DFT results

Within DD-RSH-CAM, AuBaSeF (P4/nmm, tetragonal) is found to have a calculated direct gap Eg,dir of 1.515 eV.
Within HSE06, SrO2 (Pa-3, cubic) is found to have a calculated direct gap Eg,dir of 5.048 eV.
Ga4AlPAs4 (R3m, rhombohedral) (at 2 GPa) was studied in evGW0@r2SCAN, where its calculated direct gap Eg,dir equals 2.043 eV.
AuK3CsCl3 (Pm-3m, cubic) (+3% (111) biaxial strain) was studied in HSE06, where its calculated direct gap Eg,dir equals 4.629 eV.
Within N12-SX, HfSr2O4 (Pbam, orthorhombic) (+1.5% (001) biaxial strain) is found to have a calculated direct gap Eg,dir of 5.211 eV.
Within TM, Al2SiTe (I-42d) (+1.5% shear strain between [001] and [100]) is found to have a calculated direct gap Eg,dir of 0.965 eV.
Li4Cl3Br (Pm-3m, cubic) (+2.4% (001) biaxial strain) was studied in TASK, where its calculated direct gap Eg,dir equals 8.962 eV.
Within r2SCAN, Na2LaBiTeS3 (Pm) (+1% uniaxial strain along [001]) is found to have a calculated direct gap Eg,dir of 2.378 eV.
NbYO4 (P2/c, monoclinic) (uniaxially strained by +1.2% along [100]) was studied in optB88-vdW, where its calculated direct gap Eg,dir equals 3.799 eV. In experiments on unstrained NbYO4 (C2/c), the optical gap is 4.1 eV (absorbance spectrum).
chalcopyrite ZnSiN2 (+2% (110) biaxial strain) was studied in r2SCAN0, where its calculated direct gap Eg,dir equals 5.780 eV.
Within RS-DDH+SOC, Ta2BiInO8 (P-1, triclinic) (-1.6% (001) biaxial strain) is found to have a calculated direct gap Eg,dir of 4.706 eV.
Within HSE06, Al6N5As (P31m, trigonal) is found to have a calculated direct gap Eg,dir of 4.006 eV.
Within DD-r2SCANH, AsSBr (P-1) (at 4 GPa) is found to have a calculated direct gap Eg,dir of 1.822 eV.
Cs2SbOF5 (I4mm) was studied in evGW0@r2SCAN, where its calculated direct gap Eg,dir equals 7.270 eV.
Within PBEsol, AlB4N5 (R3m, rhombohedral) ((0001) biaxial strain, ε∥ = +1%, ε⊥ = 0) is found to have a calculated direct gap Eg,dir of 3.878 eV.
Within r2SCAN, PbZnS2 (Pmn21) (on the lattice of HgZnS2) (remark: doubtful: a control may not isolate what it is meant to, or may not be quite as described) is found to have a calculated direct gap Eg,dir of 1.617 eV.
Cd7MgS8 (P3m1, trigonal) was studied in DSH, where its calculated direct gap Eg,dir equals 3.024 eV.
AlIn3P3As (R3m, rhombohedral) was studied in LDA, where its calculated direct gap Eg,dir equals 0.720 eV.
InBN2 (P-4m2, tetragonal) (at 1.5 GPa) was studied in r2SCAN, where its calculated direct gap Eg,dir equals 1.146 eV.
Within r2SCAN, Mg5Cd2Te7 (R3m, rhombohedral) is found to have a calculated direct gap Eg,dir of 2.132 eV.
TiCs2F6 (Fm-3m, cubic) was studied in PBEsol, where its calculated direct gap Eg,dir equals 5.130 eV.
Sr2Bi2O7 (Imma) (-2.4% uniaxial strain along [001]) was studied in M06-SX, where its calculated direct gap Eg,dir equals 2.446 eV.
BiSbGeO5 (Cm, monoclinic) (uniaxially strained by +2.4% along [001]) was studied in PBEsol, where its calculated direct gap Eg,dir equals 2.166 eV.
PbSi5 (C2/m, monoclinic) ((001) biaxial strain, ε∥ = +2.4%, ε⊥ = 0) was studied in rSCAN, where its calculated direct gap Eg,dir equals 0.278 eV.